Computed values

| compound | symmetry | case | theory | remark | result |
|---|---|---|---|---|---|
| GeSiO4 | Pc | (010) surface, 15.3 Å film | HSE06@PBE | - | computed Eg 3.44 eV |
| HfZr2CN2 | Immm | (010) surface, 9.2 Å film | revPBE | - | workfunction 2.35 eV |
| Hf3NbO8 | Pmm2, No. 25 | neutral fluorine interstitial defect (F_i), supercell of 24 atoms | GGA-PBE | - | maximum displacement of a host atom from its unrelaxed position 0.714 Å |
| Ga4Sb3P | P-43m | Cd substituting for Ga, 1 in 16 | GGA-PBEsol | - | DOS near EF (about ±0.4 eV) 0.195 states/eV per atom |
| CdZnNbVO7 | P1 | Al substituting for Cd, 1 in 4 | GGA-PBE | doubtful | maximum spin magnetic moment on a single atom 0.612 μB |
| (11-20) Al2NP surface | P3m1, No. 156 | film 5.2 angstroms in thickness | DFT-LDA | - | valence band maximum below the vacuum level 5.41 eV |
| (001) MgPt2Al surface | P21, No. 4 | film 5.0 angstroms in thickness | r²SCAN | - | workfunction 4.12 eV |
| ZrNBr | Pmmn | - | PBE+D3(BJ) | doubtful | effective mass of electrons 0.47 m₀ |